| crystal | space group | functional | remark | energy of mixing from HfTi3Si4 and ZrTi3Si4 in the Pmmm structure [meV/atom] |
|---|---|---|---|---|
| HfZrTi6Si8 | Cmmm | GGA-PBE | doubtful: the cell and its end members may not have kept one structure | 0.010 |